First-principles data

Cd4HgS4Se (No. 8) by r²SCAN -> hole mass (harmonic mean over directions) 0.288 m_e
Ge4Se3Te (No. 11) by mBEEF -> hole mass (harmonic mean over directions) 0.505 m_e
Br6Ga2Pb (No. 146) by r2SCAN+D3(BJ) -> hole mass (harmonic mean over directions) 1.087 m_e, shear modulus (Hill average) 4.82 GPa, Young's modulus (Hill average) 12.36 GPa, elastic constant C11 20.05 GPa, elastic constant C12 6.19 GPa, elastic constant C13 3.51 GPa
AlIn3P2Sb2 (No. 35) by mBJ -> hole mass (harmonic mean over directions) 0.192 m_e
Cd4Mg2S4SeTe (No. 8) by r²SCAN -> hole mass (harmonic mean over directions) 0.369 m_e, energy of mixing from MgCd2S2Te and MgCd2S2Se in the P3m1 structure 2.083 meV/atom
CdMgS3SeZn2 (No. 6) by WC (remark: doubtful) -> hole mass (harmonic mean over directions) 0.628 m_e
YHI2 (R3m) by rVV10 -> hole mass (harmonic mean over directions) 1.638 m_e, shear modulus (Hill average) 16.44 GPa, Young's modulus (Hill average) 41.47 GPa, elastic constant C11 81.22 GPa, elastic constant C12 22.18 GPa, elastic constant C13 9.27 GPa
S3SeZr2 (No. 31) by LDA -> hole mass (harmonic mean over directions) 0.308 m_e
Ba2GeO4 (No. 11) by PBEsol (remark: doubtful) -> hole mass (harmonic mean over directions) 2.484 m_e
Cl5InK4 (No. 87) by SCAN+rVV10 (remark: doubtful) -> hole mass (harmonic mean over directions) 0.926 m_e
BeMg2Te2Se (Cm) by r²SCAN -> hole mass (harmonic mean over directions) 0.507 m_e
Ca2O3Zn (No. 71) by r2SCAN+D3(BJ)-ATM (remark: doubtful) -> hole mass (harmonic mean over directions) 1.385 m_e